DFT results

| formula | case | theory | remark | result |
|---|---|---|---|---|
| Rh self-diffusion along the Σ3 (112)[1-10] symmetric tilt grain boundary in fcc Rh | - | r2SCAN | this method missed its lab check | Rh vacancy migration energy along [1-10] 0.90 eV; Rh vacancy migration energy along [11-1] 0.70 eV; Rh self-interstitial migration energy along [1-10] 0.45 eV; Rh self-interstitial migration energy along [11-1] 0.46 eV |
| Rh self-diffusion along the coincidence interface of Rh(111) with N-terminated TiN(111) | lattices matched 16:13 by surface cells, in-plane rotation 13.9°, TiN lattice strained to fit by -0.4% and -0.4% | PBEsol | the same calculation in r2SCAN missed its lab check; an idealized interface | Rh vacancy migration energy along [-101] 1.76 eV; Rh vacancy migration energy along [1-21] 1.76 eV; Rh self-interstitial migration energy along [-101] 1.71 eV; Rh self-interstitial migration energy along [1-21] 1.71 eV |
| Rh self-diffusion along the coincidence interface of Rh(111) with Ti(0001) | domain matching at 16:13 surface unit cells, 13.9° twist, Ti carrying strains of 1.6% and 1.6% | RPBE | the same calculation in r2SCAN missed its lab check; an idealized interface; metastable, as the host can rebuild around the defect; a lower path may exist | Rh vacancy migration energy along [-101] 1.58 eV; Rh vacancy migration energy along [1-21] 1.58 eV |